compound	symmetry	theory	result
CdH2Se2O8	#14	r²SCAN	average Bader volume of Cd 14.3 Å3; average Bader volume of H 1.6 Å3; average Bader volume of Se 8.3 Å3; average Bader volume of O 17.0 Å3
Nb3I7Cl	P3m1	r2SCAN+rVV10	average Bader volume of Nb 15.5 Å3; average Bader volume of I 38.7 Å3; average Bader volume of Cl 24.3 Å3
RhCoAc2O6	#14	r2SCAN+U	average Bader volume of Co 8.3 Å3; average Bader volume of Rh 10.6 Å3; average Bader volume of Ac 20.0 Å3; average Bader volume of O 11.7 Å3
AgPrSb2	#129	r2SCAN+rVV10	average Bader volume of Pr 21.6 Å3; average Bader volume of Ag 20.1 Å3; average Bader volume of Sb 30.6 Å3
Mn6Si2B	#189	r²SCAN	average Bader volume of Mn 11.1 Å3; average Bader volume of Si 15.2 Å3; average Bader volume of B 10.4 Å3
RhAs2	Pnnm	r²SCAN	average Bader volume of Rh 16.3 Å3; average Bader volume of As 18.2 Å3
AgTeSe	#1	r2SCAN+rVV10	average Bader volume of Ag 25.1 Å3; average Bader volume of Te 33.0 Å3; average Bader volume of Se 30.4 Å3
Sn2Sr5	#15	r²SCAN	average Bader volume of Sr 27.5 Å3; average Bader volume of Sn 70.9 Å3